Computed values

Crystal  Symmetry  Theory  Remark  Result
tetragonal ordered Sc0.5In0.5N  No. 129  MS-PBEl  -  hole effective mass m_h* harmonically averaged over directions 0.485 mₑ
Mg2Si2PSb2As  C2  r2SCAN+rVV10  -  hole effective mass m_h* harmonically averaged over directions 0.236 mₑ; energy of mixing ΔE_mix (reference states: Mg2Si2PAs3 and Mg2Si2PSb3, both in space group C2) 23.93 meV atom⁻¹
orthorhombic Ga2AlAsSb2  No. 44  DFT-PBEsol  -  hole effective mass m_h* harmonically averaged over directions 0.088 mₑ; Hill-averaged shear modulus G_H 33.73 GPa; Hill-averaged Young's modulus 84.68 GPa; ν_VRH 0.255; calculated Vickers hardness (empirical relation) 5.092 GPa
orthorhombic Au2CdSiSe2Te2  No. 42  hybrid DFT (HSE06)  doubtful  hole effective mass m_h* harmonically averaged over directions 0.114 mₑ
cubic intermetallic BaSrSn  No. 216  DFT-PBEsol  doubtful: the gap is so narrow that the bands may be inverted  hole effective mass m_h* harmonically averaged over directions 0.481 mₑ
Al6PAs5  C222  DFT-PBEsol  -  hole effective mass m_h* harmonically averaged over directions 0.250 mₑ; Hill-averaged shear modulus G_H 40.49 GPa; Hill-averaged Young's modulus 102.8 GPa; ν_VRH 0.270; calculated Vickers hardness (empirical relation) 6.115 GPa
triclinic ordered Zn0.5Cd0.5SiP1.5As0.5  No. 1  vdW-DF3-opt2  -  hole effective mass m_h* harmonically averaged over directions 0.267 mₑ; energy of mixing ΔE_mix (reference states: Zn2Si2P3As and Cd2Si2P3As, both in space group C2) 11.44 meV atom⁻¹
orthorhombic yttrium scandium indium nitride (YSc2InN4)  No. 47  DFT (r2SCAN)  doubtful  hole effective mass m_h* harmonically averaged over directions 0.592 mₑ
triclinic ordered HgAs0.25P1.75  No. 1  DFT (r2SCAN)  -  hole effective mass m_h* harmonically averaged over directions 0.456 mₑ; maximum zone-centre phonon frequency ω_max of the modelled cell 455.3 cm⁻¹; energy of mixing ΔE_mix (reference states: HgP2 and HgAs2, both in space group Pna21) 7.145 meV atom⁻¹
monoclinic BaAsH  No. 11  DFT (r2SCAN)  -  hole effective mass m_h* harmonically averaged over directions 0.323 mₑ
rhombohedral lithium indium disulfide  No. 160  PBEsol+D3(BJ)+SOC  -  hole effective mass m_h* harmonically averaged over directions 0.707 mₑ
tetragonal ordered Rb0.5Na0.5MgP  No. 99  DFT (r2SCAN)  doubtful  hole effective mass m_h* harmonically averaged over directions 0.756 mₑ
cubic ordered Rb1.25Li0.75O  No. 215  DFT (r2SCAN)  doubtful  hole effective mass m_h* harmonically averaged over directions 4.656 mₑ
monoclinic Cs2AcLaSe2S2  No. 10  DFT (r2SCAN)  -  hole effective mass m_h* harmonically averaged over directions 0.706 mₑ; maximum zone-centre phonon frequency ω_max of the modelled cell 218.1 cm⁻¹; energy of mixing ΔE_mix (reference states: Cs2AcLaS4 and Cs2AcLaSe4, both in space group P2/m) 12.79 meV atom⁻¹
cubic potassium cadmium iridium hydride (KCdIrH6)  No. 216  DFT-PBEsol  doubtful  hole effective mass m_h* harmonically averaged over directions 4.144 mₑ
trigonal CaSiSeO6  No. 149  r2SCAN+rVV10  doubtful  hole effective mass m_h* harmonically averaged over directions 4.579 mₑ